1. UPH [P-6m2, no. 187]: r²SCAN Drude plasma frequency 0.64 eV, r.m.s. Fermi speed 2.31 ×10⁵ m/s, λ × ρ_0 299 ×10⁻¹⁶ Ω m², minimum plasma energy ħω_p 0.51 eV, largest intraband plasma frequency 0.84 eV, ρ_0λ along the best axis 177 ×10⁻¹⁶ Ω m²
2. Cr2NiRu [I4/mmm]: r²SCAN real permittivity ε′ at 633 nm 0.60, imaginary permittivity ε″ at 633 nm 30